{"formula": "Ge2Mg2S2SeTe3", "sg": "Cm", "xc": "DFT-PBEsol", "volume per atom [Å³ per atom]": 25.6}
{"formula": "TaW2S3Se3", "sg": "Cm", "case": "sheet, 3 layers", "xc": "r2SCAN+D3(BJ)", "cleavage energy [J/m2]": 0.53}
{"formula": "Hg2Se5Zn3(1 0 0) slab", "sg": "Imm2", "case": "6.2 Å film", "xc": "r2SCAN+SOC", "remark": "doubtful: it includes the strain energy of another functional's geometry", "surface energy γ [J/m2]": 0.34}
{"formula": "AlCuGaTa", "sg": "Pmmm", "case": "neutral Ga_{Cu}, 32-atom cell", "xc": "DFT-HSE06", "near-Fermi-level density of states (DOS, window half-width ≈ 0.4 eV) [states/eV per atom]": 0.198}
{"formula": "Fe8Ir", "sg": "C2/m", "xc": "DFT-r2SCAN", "near-Fermi-level density of states (DOS, window half-width ≈ 0.4 eV) [states/eV per atom]": 0.621, "spin polarization ratio near the Fermi energy [%]": -27.56, "highest spin moment of any atom [μB]": 2.710}
{"formula": "Ca3NZn", "sg": "Pm-3m", "xc": "DFT-HSE06", "K0 [GPa]": 49}
{"formula": "BaMg2O8P2(10-11) slab", "sg": "P-3", "case": "8.0 Å film", "xc": "DFT-PBEsol", "surface energy γ [J/m2]": 0.41}
{"formula": "Co", "sg": "Fm-3m", "case": "Sc substituting for Co, 1 in 27", "xc": "GAM", "substitution energy [eV]": 0.57}
{"formula": "lanthanum vanadite", "case": "(100) thin film, about 8 Å thick, with S for the outermost O", "xc": "HSEsol", "VBM depth below vacuum [eV]": 6.59}
{"formula": "AgMg4PdPt2", "sg": "R-3m", "case": "neutral V_{Pd}, 32-atom cell, from the pure elements", "xc": "DFT-HSE06", "remark": "doubtful: it includes the strain energy of another functional's geometry", "defect formation energy [eV]": 1.47}
{"formula": "RuNi4Ga5", "sg": "P4/mmm", "case": "(110) surface, 8.3 Å film", "xc": "r2SCAN-L", "theoretical VBM–CBM gap [eV]": 0.00}
{"formula": "RuNiGaAl", "sg": "Pmmm", "case": "neutral Ga vacancy, 32-atom cell", "xc": "DFT-r2SCAN", "mean outward displacement of first-shell atoms from the defect site [Å]": 0.004, "max. displacement of host atoms [Å]": 0.074}
{"formula": "1T-NbSe2", "sg": "P-3m1", "xc": "DFT-r2SCAN", "near-Fermi-level density of states (DOS, window half-width ≈ 0.4 eV) [states/eV per atom]": 0.539}
{"formula": "In3P2Sb", "sg": "Cm", "case": "Cd_{In} (site 6 of 6), 1 in 18", "xc": "DFT-HSE06", "remark": "doubtful", "substitution energy [eV]": 0.78}
{"formula": "Ca2Pd6As3", "sg": "P-62m", "case": "(10-10) surface, 12.6 Å film", "xc": "HSEsol", "theoretical VBM–CBM gap [eV]": 0.00}
{"formula": "rock-salt scandium monosulfide", "sg": "Fm-3m", "case": "As_{Sc}, 1 in 16", "xc": "PET-MAD-S 1.6 (machine-learned potential)", "substitution energy [eV]": 6.00}